Crystal	Case	Method	Remark	Ionization potential [eV]
As<sub>4</sub>P<sub>3</sub>Br<sub>3</sub>	sheet, +2.4% uniaxial strain along a shortest lattice vector	PBEsol	doubtful	5.4
GeCrTe<sub>3</sub>	sheet	PBE	-	4.8
Sb<sub>2</sub>Te<sub>3</sub>	sheet	PBE	-	5.0
MoSSe	sheet	PBE	doubtful	5.2